Within r²SCAN+rVV10, I-42d AgGaS2(101) on P-4m2 InGaP2(100) [zincblende (110)] is found to have an ideal work of separation of 0.731 J/m^2, a shortest distance across the interface of 2.40 angstrom and an interfacial dipole shift of 0.195 eV.

a MgCu2(100)/NdS2(100) junction was studied in r²SCAN+rVV10 (remark: this method failed a lab check: work of separation), where its ideal work of separation equals 1.18 J/m^2.

Within r²SCAN+rVV10, a Nb4AlC3(0001)/RbN3(100) junction is found to have a shortest distance across the interface of 1.96 angstrom and an interfacial dipole shift of 2.53 eV.

a V2B3(010)/IrGe(001) junction was studied in r²SCAN+rVV10, where its ideal work of separation equals 4.24 J/m^2, its shortest distance across the interface equals 2.30 angstrom and its contact potential across the interface equals -0.440 eV.

Immm LiC(011) on P-1 In4Sn3O12(001), fit 2 was studied in r²SCAN+rVV10, where its ideal work of separation equals 1.41 J/m^2, its shortest distance across the interface equals 1.82 angstrom and its interfacial dipole shift equals -1.45 eV.

Within r²SCAN+rVV10 with HSE06 band edges, the cubic LaAlO3(110)/GaSb(110) heterojunction is found to have a VBO (film − the substrate) of -3.71 eV and a CBO (film − the substrate) of 0.543 eV.

Within r²SCAN+rVV10, YZr5N6 (C2/m) is found to have a work of adhesion to Cu(111) (r2SCAN+rVV10) of 2.11 J/m^2, an interface energy with Cu(111) (r2SCAN+rVV10) of 1.53 J/m^2 and a wetting ratio Wad/2γ with Cu(111) (r²SCAN+rVV10) of 0.57.

the β-(InxGa1−x)2O3 (x = 0.125)/β-Al0.25In0.5Ga1.25O3 interface grown on β-Al0.25In0.5Ga1.25O3(010) was studied in a dielectric-dependent hybrid + spin-orbit coupling, where its CBO (second layer − the first layer) equals -0.00547 eV, its computed energy gap of the first layer equals 4.65 eV and its computed energy gap of the second layer equals 4.54 eV.

Within r²SCAN+rVV10, a RuB2(100)/t-ZrO2(100) junction is found to have a shortest distance across the interface of 1.43 angstrom and an interfacial dipole shift of 2.42 eV.

Within r²SCAN+rVV10, a BaAu2O4(110)/WSe2(0001) junction is found to have an ideal work of separation of 0.168 J/m^2, a shortest distance across the interface of 2.67 angstrom and an interfacial dipole shift of 1.54 eV.

Within r²SCAN+rVV10 with HSE06 band edges, I4/mcm CuAl2(101) on P-4m2 AlGaAs2(100) [zincblende (110)] (remark: this method failed a lab check: a barrier's change between two metals on one substrate) is found to have an n-type SBH of 0.826 eV and a p-type SBH of 0.924 eV.

a SrNbO3(010)/ThOS(001) junction was studied in r²SCAN+rVV10 (remark: this method failed a lab check: work of separation), where its ideal work of separation equals 1.57 J/m^2.

the Pb2OClF(001)/tetragonal GeO2(110) heterojunction was studied in r²SCAN+rVV10 with HSE06 band edges, where its VBO (film − the substrate) equals 0.863 eV and its CBO (film − the substrate) equals 0.450 eV.

Within r²SCAN+rVV10 with HSE06 band edges, the MgSiN2(100)/Ca3BiN(100) heterojunction is found to have a VBO (film − the substrate) of -3.51 eV and a CBO (film − the substrate) of 1.37 eV.

a Ga2Se3(010)/CaTiO3(001) junction was studied in r²SCAN+rVV10, where its ideal work of separation equals 0.996 J/m^2, its shortest distance across the interface equals 1.88 angstrom and its interfacial dipole shift equals 1.17 eV.

Within r2SCAN, Cd3Ta on amorphous HfO2 (remark: a learned potential made the glass) is found to have a work function of the separated electrode of 3.80 eV and an unrelaxed work of adhesion of 0.950 J/m^2.

a Sr4As2O(001)/trigonal La2O3(0001) junction was studied in r²SCAN+rVV10, where its ideal work of separation equals 0.784 J/m^2, its shortest distance across the interface equals 2.43 angstrom and its interfacial dipole shift equals 0.238 eV.

a Mo(100)/BaZnOS(010) junction was studied in r²SCAN+rVV10, where its shortest distance across the interface equals 2.54 angstrom and its interfacial dipole shift equals 0.663 eV.

Within r²SCAN+rVV10 with HSE06 band edges, the ScB12(111)/rhombohedral Ga2O3(0001) interface (remark: this method failed a lab check: a barrier's change between two metals on one substrate) is found to have an n-type SBH of 1.22 eV and a p-type SBH of 3.42 eV.

Within r²SCAN+rVV10 with HSE06 band edges, the KH(110)/Mg3BN3(10-10) heterojunction is found to have a VBO (film − the substrate) of -1.29 eV and a CBO (film − the substrate) of 0.642 eV.

Within r²SCAN+rVV10, an Al(111)/TiO2(110) [P42/mnm] junction, lattice match 3 is found to have a shortest distance across the interface of 1.81 angstrom and an interfacial dipole shift of -0.954 eV.

the InAs1−xPx (x = 0.125)/In0.8125Al0.0625Ga0.125As0.5625P0.4375 interface grown on InAs0.25P0.75(001) was studied in HSE06 + spin-orbit coupling, where its CBO (second layer − the first layer) equals 0.241 eV, its VBO (first layer − the second layer) equals 0.239 eV, its computed energy gap of the first layer equals 0.439 eV and its computed energy gap of the second layer equals 0.919 eV.

Within r²SCAN+rVV10, P6/mmm TaB2(0001) on Pc Ag2ZnSiS4(010), fit 2 is found to have a shortest distance across the interface of 2.45 angstrom and an interfacial dipole shift of -0.00804 eV.

GaMn on amorphous ZrO2 was studied in r2SCAN (remark: a learned potential made the glass; this method failed a lab check: effective work function on HfO₂), where its effective work function equals 4.02 eV.

Within r²SCAN with HSE06 band edges, Au on CdS(000-1) (remark: this method failed a lab check: a barrier's change between two contacts on one III–V crystal; this method failed a lab check: a barrier's change between two nitrides or other such compounds on Si or Ge) is found to have an n-type SBH of 0.263 eV and a p-type SBH of 1.90 eV. When Au on CdS is measured, the Schottky barrier for electrons is 0.78 eV (n-type, vacuum-cleaved surface, photoelectric).

Within a dielectric-dependent hybrid + spin-orbit coupling, the SrSnO3/SrZrO3 interface grown on SrZrO3(001) (remark: this method failed a lab check: barrier for electrons) is found to have a CBO (second layer − the first layer) of 1.97 eV.

Fm-3m BaO(100) on P41212 TeO2(100) was studied in r²SCAN+rVV10 with HSE06 band edges, where its VBO (film − the substrate) equals 0.877 eV and its CBO (film − the substrate) equals -0.0219 eV.

P42/mnm SnO2(100) on R-3m Ba3V2O8(01-12) was studied in r²SCAN+rVV10, where its ideal work of separation equals 1.00 J/m^2, its shortest distance across the interface equals 2.01 angstrom and its interfacial dipole shift equals 1.51 eV.

an Ag2BaSnS4(010)/Ba3P14(011) junction was studied in r²SCAN+rVV10, where its ideal work of separation equals 0.456 J/m^2, its shortest distance across the interface equals 2.53 angstrom and its interfacial dipole shift equals 0.262 eV.

Within r²SCAN+rVV10, a ZnSnF6(01-12)/Ge2ON2(110) junction is found to have an ideal work of separation of 1.15 J/m^2, a shortest distance across the interface of 1.88 angstrom and an interfacial dipole shift of 1.62 eV.

Within r²SCAN+rVV10, Cu6InGe (Pmm2) is found to have a magnetization M of 0.00 μ_B/atom.

the CuAl(10-1)/Y2SiO5(11-1) interface was studied in r²SCAN+rVV10 with HSE06 band edges (remark: this method failed a lab check: a barrier's change between two metals on one substrate), where its n-type SBH equals 1.49 eV and its p-type SBH equals 5.07 eV.